[r2SCAN+rVV10] tetragonal NdOs4B4 (space group P4_2/n, No. 86) (remark: 4f levels left out): computed electronic band gap = 0.00 eV